## KCa2Nb3O10 (space group P21/m)
r2SCAN shifted to the HSE06 gap results
long-wavelength limit of the optical refractive index n∞: 2.03
electronic dielectric constant: 4.13
refractive index n (λ = 589 nm): 2.09
Δn (long-wavelength limit): 0.060
optical birefringence at 589 nm: 0.057
constringence: 26

## YN5H27B3 (space group P6_3)
r2SCAN+rVV10 shifted to the HSE06 gap results
long-wavelength limit of the optical refractive index n∞: 1.52
electronic dielectric constant: 2.31
refractive index n (λ = 589 nm): 1.54
Δn (long-wavelength limit): 0.019
optical birefringence at 589 nm: 0.021
constringence: 47

## Fr2TlSbBr6 (space group Fm-3m)
r2SCAN shifted to the HSE06 gap + SOC results
long-wavelength limit of the optical refractive index n∞: 2.39
electronic dielectric constant: 5.70
refractive index n (λ = 589 nm): 2.68
direct absorption onset at α = 1 μm⁻¹: 0.85 eV
computed excess of the optical onset over the energy gap: 0.14 eV
direct absorption onset at α = 10 μm⁻¹: 2.09 eV

## CoGaWO6 (space group P42nm)
r2SCAN+U shifted to the HSE06 gap results
long-wavelength limit of the optical refractive index n∞: 2.39
electronic dielectric constant: 5.72
refractive index n (λ = 589 nm): 2.51
Δn (long-wavelength limit): 0.140
optical birefringence at 589 nm: 0.150
constringence: 15

## NH4(H3PO4)(H2PO4) (space group P21/c)
r2SCAN+rVV10 shifted to the HSE06 gap results
long-wavelength limit of the optical refractive index n∞: 1.52
electronic dielectric constant: 2.30
refractive index n (λ = 589 nm): 1.53
Δn (long-wavelength limit): 0.055
optical birefringence at 589 nm: 0.056
constringence: 90

## NaCdP (sodium cadmium phosphide) (space group Pnma)
r2SCAN shifted to the HSE06 gap results
long-wavelength limit of the optical refractive index n∞: 3.15
electronic dielectric constant: 9.93
refractive index n (λ = 589 nm): 3.60
Δn (long-wavelength limit): 0.252
optical birefringence at 589 nm: 0.693
direct absorption onset at α = 1 μm⁻¹: 0.98 eV

## Tl2CaMgBr6 (space group R-3)
r2SCAN shifted to the HSE06 gap + SOC results
long-wavelength limit of the optical refractive index n∞: 1.98
electronic dielectric constant: 3.91
refractive index n (λ = 589 nm): 2.04
Δn (long-wavelength limit): 0.041
optical birefringence at 589 nm: 0.046
constringence: 21

## RuMo2S4 (ruthenium molybdenum sulfide) (space group P-1)
r2SCAN shifted to the HSE06 gap results
long-wavelength limit of the optical refractive index n∞: 3.80
electronic dielectric constant: 14.4
refractive index n (λ = 589 nm): 4.55
Δn (long-wavelength limit): 0.262
optical birefringence at 589 nm: 1.197
direct absorption onset at α = 1 μm⁻¹: 1.08 eV

## Ba3Sb2 (space group R-3c)
r2SCAN+rVV10 shifted to the HSE06 gap results
long-wavelength limit of the optical refractive index n∞: 2.67
electronic dielectric constant: 7.10
refractive index n (λ = 589 nm): 3.93
Δn (long-wavelength limit): 0.098
optical birefringence at 589 nm: 0.967
direct absorption onset at α = 1 μm⁻¹: 1.68 eV

## C10H6F2N4 (space group P-1)
r2SCAN+rVV10 shifted to the HSE06 gap results
long-wavelength limit of the optical refractive index n∞: 1.89
electronic dielectric constant: 3.56
refractive index n (λ = 589 nm): 2.11
Δn (long-wavelength limit): 0.604
optical birefringence at 589 nm: 0.950
direct absorption onset at α = 1 μm⁻¹: 2.40 eV

## TlAlSiO4 (space group Pnma)
r2SCAN shifted to the HSE06 gap results
long-wavelength limit of the optical refractive index n∞: 1.76
electronic dielectric constant: 3.11
refractive index n (λ = 589 nm): 1.79
Δn (long-wavelength limit): 0.030
optical birefringence at 589 nm: 0.034
constringence: 36
lab value: TlAlSiO4 (phase not stated): refractive index = 1.78 (at 589 nm, middle principal value)

## Cs2CdSe2O6 (space group R-3m)
r2SCAN shifted to the HSE06 gap results
long-wavelength limit of the optical refractive index n∞: 1.80
electronic dielectric constant: 3.23
refractive index n (λ = 589 nm): 1.83
Δn (long-wavelength limit): 0.116
optical birefringence at 589 nm: 0.126
constringence: 40